First-principles data

1. monoclinic Cs2CaCd2S4 (space group C2/m): GGA-PBEsol lowest Γ-point phonon frequency excluding acoustic modes (imaginary reported as negative) 41.28 cm⁻¹